Within r2SCAN, C3 Ho2 O9 (#199) is found to have a mean electron mass of 4.90 m_e.

Y2CuIn3 (P3m1) was studied in r2SCAN, where its mean Bader charge (Y) equals 1.57 e, its mean Bader charge (Cu) equals -0.80 e and its mean Bader charge (In) equals -0.78 e.

Within r2SCAN, In3 La2 Rh1 (#25) is found to have a unscreened plasma energy of free electrons of 3.35 eV, a least unscreened plasma energy over polarisations of 2.15 eV, a lowest plasmon of 11.92 eV, a sunlight absorbed by an opaque piece of 44 %, a daylight through a 10 nm film of 30 % and a width of hyperbolic range of 0.00 eV.

Within r2SCAN, Sr(SCN)2 (C2/c) is found to have a distance to the next valence band of 0.00 eV.

MnGeO2Br (P21/m) was studied in r2SCAN+U+rVV10 shifted to the HSE06 gap, where its refractive index at 589 nm (at 36° from c) equals 2.72, its refractive index at 589 nm (along b) equals 1.21 and its refractive index at 589 nm (at 51° from a) equals 2.15.

Within r2SCAN, Fe1 Zn2 Zr3 (#65) is found to have an energy of formation of -0.22 eV/atom.

Within r2SCAN, Mn3 Zn1 (#123) is found to have an elastic constant (C11) of 119 GPa, an elastic constant (C12) of 77.2 GPa, an elastic constant (C13) of 65.8 GPa, an elastic constant (C33) of 122 GPa, an elastic constant (C44) of 93.0 GPa and an elastic constant (C66) of 98.2 GPa.

Within r2SCAN+rVV10, C8H6Br4 (#2) is found to have a mean electron mass of 3.60 m_e.

Hg4 S2 Se1 Te1 (#121) was studied in HSE06, where its calculated band gap equals 0.00 eV.

Ba2 Pd6 Sb1 (#12) was studied in r2SCAN, where its absorption of a small sphere in water (400 to 700 nm) equals 20 μm²/μm³ and its absorption of a small sphere in water (700 to 1350 nm) equals 7.6 μm²/μm³.

Within r2SCAN, B4 Ru4 Sr1 (#86) is found to have a field gradient Vzz (Sr) of 7.83 ×10²¹ V/m², a field gradient's asymmetry (Sr) of 0.00, a quadrupole coupling size (Sr) of 57.8 MHz, a highest NQR line (Sr) of 9.63 MHz, a field gradient Vzz (Ru) of 9.56 ×10²¹ V/m² and a field gradient's asymmetry (Ru) of 0.44.

Rh12 Sb7 Y2 (#147) was studied in r2SCAN, where its states at the Fermi level equals 0.74 per eV per atom.

Within r2SCAN+U, Bi1 Mg2 Mn1 O6 (#146) is found to have a bulk over shear modulus of 1.89, a longitudinal sound speed of 6.51 km/s, a transverse sound speed of 3.63 km/s, a mean sound speed of 4.04 km/s, a Debye temperature of 540 K and a minimum lattice thermal conductivity of 1.5 W/(m K).

Within r2SCAN, Au1 Ca1 Cu1 Y1 (#38) is found to have a plasma frequency of 3.74 eV, a rms Fermi velocity of 4.52 ×10⁵ m/s, a resistivity times mean free path of 17.9 ×10⁻¹⁶ Ω m², a lowest plasma frequency of 3.12 eV, a highest plasma frequency of 4.19 eV and a resistivity times mean free path along best axis of 14.6 ×10⁻¹⁶ Ω m².

Within r2SCAN, Ca1 In7 Ni5 (#44) is found to have a plasma frequency of 3.31 eV, a rms Fermi velocity of 3.54 ×10⁵ m/s, a resistivity times mean free path of 17.9 ×10⁻¹⁶ Ω m², a lowest plasma frequency of 2.95 eV, a highest plasma frequency of 3.66 eV and a resistivity times mean free path along best axis of 16.4 ×10⁻¹⁶ Ω m².

Fe1 Gd1 Ge2 Mn1 (#119) was studied in r2SCAN, where its nearest neighbours (Fe–Ge) equals 2.47 Å, its nearest neighbours (Mn–Ge) equals 2.47 Å and its nearest neighbours (Gd–Ge) equals 3.11 Å.

Ni1 O6 Pb2 Pd1 (#146) was studied in r2SCAN+U, where its sizes of spin moments (with spin-orbit coupling, Ni) equals 1.65 μB.

Within r2SCAN, MgHfAu4 (C2/m) is found to have an elastic constant (C46) of -9.1 GPa.

Within r2SCAN, Ca2 Ge1 Pd4 Si3 (#115) is found to have a field gradient Vzz (Ca) of 1.02 ×10²¹ V/m², a field gradient's asymmetry (Ca) of 0.17, a quadrupole coupling size (Ca) of 1.00 MHz, a highest NQR line (Ca) of 0.214 MHz, a field gradient Vzz (Ge) of -10.0 ×10²¹ V/m² and a field gradient's asymmetry (Ge) of 0.00.

BaTiS4 (C2/c) was studied in r2SCAN+rVV10, where its hole mass (at 3° from a) equals 0.57 m_e, its hole mass (at 3° from the normal to the ab plane) equals 3.4 m_e and its hole mass (along b) equals 6.2 m_e.

Within r2SCAN, Ba3 Pd7 Pt2 (#166) is found to have an energy of formation of -0.52 eV/atom.

Ba3 Bi1 O6 Sr1 (#148) was studied in r2SCAN, where its elastic constant (C11) equals 120 GPa, its elastic constant (C12) equals 55.5 GPa, its elastic constant (C13) equals 46.0 GPa, its elastic constant (C33) equals 173 GPa, its elastic constant (C44) equals 34.2 GPa and its elastic constant (C14) equals 5.2 GPa.

Au2 Ba1 In3 (#12) was studied in r2SCAN, where its mean Bader basin volume (Ba) equals 27.4 Å³, its mean Bader basin volume (Au) equals 29.1 Å³ and its mean Bader basin volume (In) equals 23.2 Å³.

Cl6 Dy1 Rb1 Sr1 (#163) was studied in r2SCAN+rVV10 shifted to the HSE06 gap, where its refractive index at 589 nm (across c) equals 1.64 and its refractive index at 589 nm (along c) equals 1.62.

Within HSE06, As1 Br1 Eu1 Sr1 (#160) is found to have a calculated band gap of 1.28 eV.

Fe3Ir8 (C2/m) was studied in r2SCAN, where its elastic constant (C46) equals -0.7 GPa.

Sr2BiRuO6 (P21/c) was studied in r2SCAN, where its field gradient Vzz (Sr) equals -4.87 ×10²¹ V/m², its field gradient's asymmetry (Sr) equals 0.08, its quadrupole coupling size (Sr) equals 35.9 MHz, its highest NQR line (Sr) equals 5.99 MHz, its field gradient Vzz (Bi) equals -4.23 ×10²¹ V/m² and its field gradient's asymmetry (Bi) equals 0.35.

Within r2SCAN+U, calcium ferrite (#141) is found to have a field gradient Vzz (Ca) of 0.44 ×10²¹ V/m², a field gradient's asymmetry (Ca) of 0.09, a quadrupole coupling size (Ca) of 0.437 MHz, a highest NQR line (Ca) of 0.093 MHz, a field gradient Vzz (Fe) of -4.66 ×10²¹ V/m² and a field gradient's asymmetry (Fe) of 0.12.

Within r2SCAN, La3 Ni2 Pt1 Zn3 (#189) is found to have a volume of 20.4 Å³/atom.

Within HSE06, Au1 S2 Sc1 Se1 Sn1 (#63) is found to have a calculated band gap of 0.75 eV.

Within r2SCAN, Sc1 Y3 Zn1 (#63) (remark: metallic, and in good metals electrons carry most of the heat) is found to have a bulk over shear modulus of 1.67, a longitudinal sound speed of 4.40 km/s, a transverse sound speed of 2.54 km/s, a mean sound speed of 2.82 km/s, a Debye temperature of 279 K and a minimum lattice thermal conductivity of 0.58 W/(m K).

Hf1 La4 N5 (#79) was studied in r2SCAN, where its interband ε2 (3 eV) equals 3.9 and its interband ε2 (5 eV) equals 7.7.